DFT results

With DFT (PBEsol), we obtain for randomly placed interstitial C atoms in cobalt silicide CoSi (P2$_{1}$3) (c = 3.1/100 per lattice site) (remark: the interstitials may not be on their most stable site) a smallest nearest-neighbour separation between carbon atoms of 2.43 angstrom, a d$_{min}$(C–Co) of 1.82 angstrom, a d$_{min}$(C–Si) of 1.84 angstrom, a smallest nearest-neighbour separation between cobalt atoms of 2.41 angstrom, a d$_{min}$(Co–Si) of 2.19 angstrom and a smallest nearest-neighbour separation between silicon atoms of 2.53 angstrom.
Calculations on randomly placed interstitial C atoms in titanium silicide TiSi$_{2}$ (Fddd) (c = 6.2/100 per lattice site) with DFT (PBEsol) (remark: a cell changed shape, which a film might not allow) yield a smallest nearest-neighbour separation between carbon atoms of 2.81 angstrom, a d$_{min}$(C–Ti) of 1.95 angstrom, a d$_{min}$(C–Si) of 1.78 angstrom, a smallest nearest-neighbour separation between titanium atoms of 2.95 angstrom, a d$_{min}$(Ti–Si) of 2.39 angstrom and a smallest nearest-neighbour separation between silicon atoms of 2.37 angstrom.
With DFT (PBEsol), we obtain for randomly placed interstitial C atoms in nickel silicide NiSi$_{2}$ (Fm$\bar{3}$m) (c = 2.9/100 per lattice site) (remark: many defects may have changed form on relaxing) a smallest nearest-neighbour separation between carbon atoms of 2.90 angstrom, a d$_{min}$(C–Ni) of 1.88 angstrom, a d$_{min}$(C–Si) of 1.80 angstrom, a smallest nearest-neighbour separation between nickel atoms of 2.69 angstrom, a d$_{min}$(Ni–Si) of 2.14 angstrom and a smallest nearest-neighbour separation between silicon atoms of 2.41 angstrom.
With DFT (PBEsol), we obtain for randomly placed interstitial C atoms in Ti (P6$_{3}$/mmc) (c = 3.1/100 per lattice site) a smallest nearest-neighbour separation between carbon atoms of 3.02 angstrom, a d$_{min}$(C–Ti) of 2.06 angstrom and a smallest nearest-neighbour separation between titanium atoms of 2.79 angstrom.